DFT results

Within DFT-PBE, AuBiS2 (P-6m2) is found to have a harmonic average of the effective mass of holes over crystal directions of 0.486 m_0.
Within DFT (LDA), ZrTi2GeO8 (P2) (-1.5% strain applied along the [010] axis) (remark: doubtful) is found to have a harmonic average of the effective mass of holes over crystal directions of 3.761 m_0.
Within DFT-PBEsol, Sn4SeS3 (Pm) is found to have a harmonic average of the effective mass of holes over crystal directions of 0.334 m_0.
MoSeTe (P63mc) was studied in rev-vdW-DF2, where its harmonic average of the effective mass of holes over crystal directions equals 1.044 m_0, its arithmetic mean of the Voigt and Reuss shear moduli equals 29.62 GPa, its isotropic Young's modulus in the Voigt–Reuss–Hill (VRH) scheme equals 72.68 GPa, its elastic stiffness constant C11 equals 142.8 GPa and its elastic stiffness constant C12 equals 36.44 GPa.
Within mBJ, InScAl2N4 (Pm) (remark: doubtful) is found to have a harmonic average of the effective mass of holes over crystal directions of 2.916 m_0.
InScZnO4 (R3m) ((11-20)-plane biaxial strain: +0.8%) was studied in DFT-PBE, where its harmonic average of the effective mass of holes over crystal directions equals 1.839 m_0.
Within DFT-PBEsol, Sc2InAl3N6 (Cm) ((001)-plane biaxial strain: -3%) is found to have a harmonic average of the effective mass of holes over crystal directions of 0.737 m_0, a total energy per atom referenced to zero strain of 26.78 meV/atom and an average in-plane stress (σxx + σyy)/2 (tensile > 0) of -13.98 GPa.
Ag5SbS4 (Cmc21) (+2% biaxial strain in the (010) plane, other dimensions held) was studied in DFT-PBEsol, where its harmonic average of the effective mass of holes over crystal directions equals 1.176 m_0, its total energy per atom referenced to zero strain equals 4.623 meV/atom and its average in-plane stress (σxx + σyy)/2 (tensile > 0) equals 1.832 GPa.